Calculated properties

H interstitial in an amorphous In-Mg mixed oxide (In:Mg = 5:1 by moles of metal), mean across samples; HSE06 (relaxed in HSE06) (remark: a learned potential made the glass; not checked against measurements; the RPA puts such levels lower in energy; some of its traps are shallow in r2SCAN, and may ionise in a larger cell); depth of the thermodynamic transition level ε(+1/-1) below the CBM, using the most stable site for each charge -0.89 eV
copper dialuminide (CuAl₂) (space group I4/mcm, no. 140), random distribution of Si on the Al sublattice, c = 2.9/100 per lattice site, or 4% relative to Al sites only; DFT (PBEsol); typical spacing from one silicon atom to the closest other silicon atom 4.80 Å; typical dNN(Si→Cu) 2.50 Å; typical dNN(Si→Al) 2.58 Å; typical spacing from one copper atom to the closest other copper atom 2.41 Å; typical dNN(Cu→Al) 2.54 Å; typical spacing from one aluminum atom to the closest other aluminum atom 2.70 Å
Ag at the Σ7(321)[1̄11] symmetric tilt GB in fcc Ir, solute coverage of 1.21 nm⁻²; DFT (r2SCAN) (remark: this method missed its lab check); E_seg at the most stable site (reference: most stable site in bulk Ir, negative = bound) -0.41 eV
ordered ZnSe₀.₂₅S₀.₇₅ (space group P4̄3m, no. 215), bismuth dopant on a zinc site (Bi(Zn)), ordered alloy; DFT (r2SCAN); number of unpaired electrons per defect of charge +1 0.0; number of unpaired electrons per defect of charge 0 1; number of unpaired electrons per defect of charge -1 0.0
monoclinic zirconium dioxide, iridium dopant on a zirconium site (Ir(Zr)), charge +2, spin 3/2, about C1 symmetry, nucleus: Zr with 7 O at 2.03 to 2.42 Å, 3.4 Å from the atom with the most spin; DD-PBE0 on HSE06 geometries (remark: hardly checked against measurements for such a metal; the isotropic part lacks core polarization); anisotropic component (A∥ − A_iso)/2 of the ⁹¹Zr hyperfine tensor -0.78 MHz
fluorinated monoclinic HfO₂(1̄11) at a coverage of 18.3 F nm⁻², one impact of a neutral 25 eV Br atom, 0° incidence, line of flight 1.14 Å from F located 1.0 Å above the top and 1.30 Å from Hf located 0.5 Å under the top, surface temperature 0 K; r²SCAN molecular dynamics (remark: one trajectory, not a mean); Br projectile depth at deepest penetration (from the topmost host atom, positive downward) -0.36 Å; shortest distance reached between the projectile and any fluorine atom 1.75 Å; shortest distance reached between the projectile and any hafnium atom 1.96 Å; shortest distance reached between the projectile and any oxygen atom 2.18 Å; maximum E_recoil over all O atoms of the slab 0.59 eV; maximum E_recoil over all Hf atoms of the slab 3.86 eV
gas-phase addition of N₂H₄ to WOF₄ to form W(NH₂NH)(OH)F₄; ωB97M-V//ωB97X-D3(BJ) (remark: not checked against measurements); enthalpy of reaction at 298 K -33.9 kJ/mol; ΔGr at 1 bar and 100 °C 29.3 kJ/mol; ΔGr at 1 bar and 200 °C 46.0 kJ/mol; ΔGr at 1 bar and 300 °C 62.3 kJ/mol; ΔGr at 1 bar and 400 °C 78.3 kJ/mol
bare (001)-oriented monoclinic WO₃ surface, ordered monolayer of the carboxylic acid C12H25NO2 (R-COOH → RCOO* + H*, R = 11-aminoundecyl, H* on a surface anion), packing density 1.84 molecules/nm², 1 per supercell; rev-vdW-DF2 (remark: this kind of calculation missed its lab check; such tilts were far too large; protons moved, so the layer isn't quite the equation's product); chain tilt θt away from the perpendicular to the surface 71 °
bulk ZnF2 (space group P42/mnm), etch reaction ZnF2(s) + 2 THF(g) → ZnF2(THF)2(g); r²SCAN+rVV10; net reaction energy per atom removed 1.10 eV
bond-breaking step CH₃OH* → CH₃O* + hydrogen adatom on rhodium (211) with a preadsorbed CH₂CHCH₂ density of 2.8 nm⁻², 1.07 nm² surface supercell; harmonic transition-state theory on RPBE//rev-vdW-DF2; log10 of the reverse rate constant in s⁻¹ at 300 °C, per site at unit coverages 5.3
initially unterminated α-Al₂O₃(0001) carrying O-to-2 Cl replacements at 2.9 per nm², recoil ejection of AlCl from the surface, kick along the outward normal to the group fragment of 1 Al and 1 Cl as a whole with ligands that it shared with its neighbours, which has 3 Al-O and 1 Cl-Al bonds to the surface and whose Al lies 2.31 Å below the highest atom, 1.37 nm² cell at 0 K, one trajectory after a recoil of 22.56 eV; r²SCAN molecular dynamics; rise of the fragment of 1 Al and 1 Cl (at 60.58 fs) 3.52 Å; rise of the fragment of 1 Al and 1 Cl (at 72.69 fs) 4.04 Å; rise of the fragment of 1 Al and 1 Cl (at 85.25 fs) 4.58 Å; rise of the fragment of 1 Al and 1 Cl (at 96.45 fs) 5.05 Å
zircon (ZrSiO₄), hydrogen-yttrium pair (Hᵢ–Y(Zr)), charge -1, spin 1/2, about C1 symmetry, nucleus: Zr with 8 O at 2.16 to 2.35 Å and 1 H at 2.55 Å, with the most spin; PBEsol on HSE06 geometries (remark: not checked against measurements; this charge is never the stable one); ⁹¹Zr quadrupole coupling constant CQ -36.2 MHz
wurtzite zinc oxide (space group P6₃mc, no. 186), sodium-silver pair (Na(Zn)–Ag(Zn)), q = -1, point group Cs; RPBE at r²SCAN's lattice; mean Na–O distance (defect Na to 4 O neighbours) 2.174 Å
amorphous Ga-Zn oxide (Ga:Zn = 1:5), Zn atom (bonded to 4 O; 2.65 Å from the defect) at an O vacancy (charge +2; the missing O was bonded to 5 Zn; nearest metals Zn at 2.3 Å, Zn at 2.3 Å, Zn at 2.4 Å, Zn at 2.6 Å and Zn at 2.7 Å); DFT (r2SCAN) (remark: such values missed their lab check; a learned potential made the glass; includes a lasting rearrangement of the glass); C_Q (e²qQ/h) of ⁶⁷Zn 26.2 MHz; quadrupolar asymmetry 0.65
anatase titanium dioxide, zinc dopant on a titanium site (Zn(Ti)), spin magnetic moments of 1 and 0 μB in charge states -1 and -2, respectively; DFT (r2SCAN) (remark: one charge is never the lowest (negative U); such barriers missed their lab check, and real ones can be far lower); classical electron trapping barrier from configuration-coordinate potential energy curves, defect charge -1 before capture 0.19 eV
hydroxylated hexagonal La₂O₃(0001) surface with 10.0 OH/nm², reaction O-H* + TiCl4 → O-TiCl3* + HCl (first ligand exchange), surface cell area 1.20 nm²; r²SCAN+rVV10 (remark: the saddle covers only part of the step); zero-point energy correction to the transition-state energy relative to the separated reactants 0.04 eV
bare, distorted (100) surface of cubic TaN, F atom (bonded to W, and to Ta of the surface; F-W 2.02 Å, F-surface Ta 2.33 Å) of intact adsorbed WF6, adsorbed at an areal density of 0.65/nm²; r²SCAN ΔSCF on r²SCAN+rVV10 geometries (remark: not checked against measurements; the thin slab distorts; the surface is metastable, as it has a lower form; a lower magnetic state wasn't used; the slab is probably too thin, so it may be 0.4 eV off; a bond of the surface opens); BE(F 1s) + Φ(adsorbate-free surface) − BE(F 1s, F bonded to W in WF₆ gas) -5.77 eV; F 1s BE shift, initial-state part (adsorbate-free surface WF added, reference: F bonded to W in gas-phase WF₆) -3.29 eV; F 1s BE shift due to final-state effects, referenced to F bound to W in WF₆ vapor (WF of the adsorbate-free surface added to the BE) -2.48 eV
oxygen interstitial near the heterointerface of an amorphous Al₂O₃ film on amorphous InGa₃Zn₂O₈, in amorphous Al₂O₃, 2.4 Å away from interface 1, relaxed coordination 3 × Al + 1 × O in charge state 0 and 4 × Al in charge state -2; HISS (remark: one site in one model; shallow levels aren't counted); stable charge state at the VBM of amorphous InGa₃Zn₂O₈ 0.00 e; stable charge state at the CBM of amorphous InGa₃Zn₂O₈ -2 e
V_O+NH defect near the interface of monoclinic-phase HfO₂(001) on amorphous SiO₂, located in the monoclinic-phase HfO₂, 0.2 Å off interface #1; hybrid DFT (HSE06) (remark: one site in one model); spin-only total magnetic moment of the supercell, charge state +2 0.00 Bohr magnetons
gas-phase protolysis Co(EtCp)2 + HCOOH → Co(EtCp)(HCOO) + EtCpH, EtCpH: 1-ethylcyclopentadiene; PBE0-D3(BJ)//ωB97X-D3(BJ) (remark: the same calculation in ωB97M-V missed its lab check on transition metals' reaction enthalpies; a ground state's spin is unsure); enthalpy of reaction at 298 K 19.5 kJ/mol
pristine GaAs(110), N atom (bonded to 2 C and Hf; one of 2 alike) of intact adsorbed HfCp(NMe2)3, adsorbed at an areal density of 0.74/nm²; HSE06 ΔSCF on r²SCAN+rVV10 geometries (remark: its lab check passed, but had no case like this); BE(N 1s) relative to E_vac of the surface prior to adsorption (single-line experimental calibration) 403.12 eV
amorphous gallium zinc oxide with an atomic Ga:Zn ratio of 1:1, O atom (neighbours Zn at 1.89 Å (which has 3 O), Zn at 1.91 Å (3 O), Zn at 1.95 Å (4 O), Zn at 2.13 Å (4 O); 2.73 Å from the defect) at an O vacancy (charge +2; the missing O was bonded to 1 Ga and 2 Zn; nearest metals Ga at 2.3 Å, Zn at 2.4 Å, Zn at 2.9 Å, Ga at 2.9 Å and Ga at 3.1 Å); HSE06 on r²SCAN geometries (remark: such values missed their lab check; a learned potential made the glass; the sign means little, as η is near 1); nuclear quadrupole coupling constant C_Q of ¹⁷O 2.48 MHz; quadrupolar asymmetry 0.94
clean GaP(001)-2×4 with mixed dimers, reaction Zn(C2H5)2(g) → ZnC2H5* + C2H5* (dissociative adsorption; ZnC2H5 goes to the P atom and C2H5 to the Ga atom) at the two atoms of one dimer (bare Ga and bare P), 2.36 nm² surface cell; r²SCAN+rVV10 (remark: its k-points omit Γ, so the gap may be too wide); highest occupied orbital energy E_HOMO of the unreacted slab (vacuum level at zero) -4.89 eV; lowest unoccupied energy level of the starting slab with respect to vacuum -3.41 eV
α-cristobalite SiO₂(101) with 4.9 Q3 silanols (single Si-OH) per nm², reaction Hf-O-H* + ZrCl4 → Hf-O-ZrCl3* + HCl (next cycle's ligand exchange; following O-H* + HfCl4 → O-HfCl3* + HCl and then O-HfCl3* + H2O → O-HfCl2(OH)* + HCl and then O-HfCl2(OH)* + H2O → O-HfCl(OH)2* + HCl and then O-HfCl(OH)2* + H2O → O-Hf(OH)3* + HCl; the grafted Hf is bonded to one O and one OH of the surface), surface cell area 1.63 nm²; RPBE//r²SCAN+rVV10 (remark: not checked against measurements); E_ads of the unreacted molecule (negative = bound) -0.62 eV